Compound; Symmetry; Theory; Result
Li7AuN2; Cmmm; r²SCAN; "nearest-neighbour bond length d(Li–N) 1.92 Å; nearest-neighbour bond length d(Li–Au) 2.79 Å"
cesium thallium tantalum oxide (CsTl₂TaO₄); Imm2, #44; r²SCAN; "nearest-neighbour bond length d(Ta–O) 1.85 Å; nearest-neighbour bond length d(Tl–O) 2.42 Å; nearest-neighbour bond length d(Cs–O) 3.00 Å"
nickel palladium phosphide (Ni₅PdP₂); Immm, #71; r²SCAN; "nearest-neighbour bond length d(Ni–P) 2.14 Å; nearest-neighbour bond length d(Pd–P) 2.66 Å"
rubidium thallium manganese chloride (RbTl₃Mn₂Cl₉); P3̄m1, #164; r²SCAN+U+rVV10; "nearest-neighbour bond length d(Mn–Cl) 2.36 Å; nearest-neighbour bond length d(Rb–Cl) 3.19 Å; nearest-neighbour bond length d(Tl–Cl) 3.24 Å"
Fe-Pt-Cu compound FePt₂Cu₃; Fddd, #70; r²SCAN; "shortest Cu–Cu distance 2.56 Å; nearest-neighbour bond length d(Pt–Cu) 2.59 Å; nearest-neighbour bond length d(Fe–Pt) 2.61 Å"
CaAl₂SiO₆; C2/c, #15; r²SCAN; "nearest-neighbour bond length d(Si–O) 1.61 Å; nearest-neighbour bond length d(Al–O) 1.74 Å; nearest-neighbour bond length d(Ca–O) 2.30 Å"
AcCrOTe₂; C2/m, #12; r²SCAN; "nearest-neighbour bond length d(Cr–O) 2.06 Å; nearest-neighbour bond length d(Ac–O) 2.52 Å; nearest-neighbour bond length d(Cr–Te) 2.75 Å"
magnesium aluminum silicide (Mg₂AlSi); P2₁/m, #11; r²SCAN; "nearest-neighbour bond length d(Al–Si) 2.58 Å; nearest-neighbour bond length d(Mg–Si) 2.75 Å"
Hf-Mo compound HfMo; Imma, #74; r²SCAN; "shortest Mo–Mo distance 2.60 Å; nearest-neighbour bond length d(Hf–Mo) 2.89 Å"
Ba-In compound Ba₅In; C2/m, #12; r²SCAN; "nearest-neighbour bond length d(Ba–In) 3.62 Å; shortest Ba–Ba distance 4.07 Å"
Er-Zn compound ErZn₅; P6₃/mmc, #194; r²SCAN; "shortest Zn–Zn distance 2.45 Å; nearest-neighbour bond length d(Er–Zn) 3.02 Å"
Hf-V-In compound Hf₄VIn₃; P4/mmm, #123; r²SCAN; "nearest-neighbour bond length d(Hf–V) 2.85 Å; nearest-neighbour bond length d(Hf–In) 3.10 Å"
strontium europium zinc nitride (SrEuZnN₂); I4mm, #107; r²SCAN; "nearest-neighbour bond length d(Zn–N) 1.83 Å; nearest-neighbour bond length d(Eu–N) 2.38 Å; nearest-neighbour bond length d(Sr–N) 2.54 Å"
Ti₈C₄N; R3̄m, #166; r²SCAN; "nearest-neighbour bond length d(Ti–C) 2.09 Å; nearest-neighbour bond length d(Ti–N) 2.14 Å"
Sc-Fe-Au compound Sc₆Fe₂Au; Immm, #71; r²SCAN; "shortest Fe–Fe distance 2.17 Å; nearest-neighbour bond length d(Sc–Fe) 2.62 Å; nearest-neighbour bond length d(Sc–Au) 2.85 Å"
Hf-Ti-Mn-Co compound HfTi₂MnCo₈; R3m, #160; r²SCAN; "shortest Co–Co distance 2.35 Å; nearest-neighbour bond length d(Ti–Co) 2.73 Å; nearest-neighbour bond length d(Hf–Co) 2.78 Å; nearest-neighbour bond length d(Mn–Co) 2.79 Å"
zirconium titanium palladium antimonide (ZrTi₂Pd₄Sb₄); Pm, #6; r²SCAN; "nearest-neighbour bond length d(Pd–Sb) 2.59 Å; nearest-neighbour bond length d(Ti–Sb) 2.74 Å; nearest-neighbour bond length d(Zr–Pd) 2.91 Å"
K4Ag3Cl10; I4/mmm; r²SCAN+rVV10; "nearest-neighbour bond length d(Ag–Cl) 2.51 Å; nearest-neighbour bond length d(K–Cl) 3.06 Å"
Ca-Y-Ag compound Ca₂YAg; P4mm, #99; r²SCAN; "nearest-neighbour bond length d(Y–Ag) 3.06 Å; nearest-neighbour bond length d(Ca–Ag) 3.25 Å; shortest Ca–Ca distance 3.70 Å"
LaAcO2(O2); Cm; r²SCAN; "shortest O–O distance 1.49 Å; nearest-neighbour bond length d(La–O) 2.42 Å; nearest-neighbour bond length d(Ac–O) 2.47 Å"
Ti2MnIr; Fm-3m; r²SCAN; "nearest-neighbour bond length d(Ti–Ir) 2.63 Å; nearest-neighbour bond length d(Ti–Mn) 2.63 Å"
lithium plutonium bromide (LiPuBr₆); C2/m, #12; r²SCAN+rVV10; "nearest-neighbour bond length d(Pu–Br) 2.66 Å; nearest-neighbour bond length d(Li–Br) 2.67 Å"
NbV3Se2S6; Pmm2; r²SCAN+rVV10; "nearest-neighbour bond length d(V–S) 2.35 Å; nearest-neighbour bond length d(Nb–S) 2.44 Å; nearest-neighbour bond length d(V–Se) 2.48 Å"
Y₆Ge₂PS₃; C2/m, #12; r²SCAN; "nearest-neighbour bond length d(Y–Ge) 2.81 Å; nearest-neighbour bond length d(Y–P) 2.81 Å; nearest-neighbour bond length d(Y–S) 2.85 Å"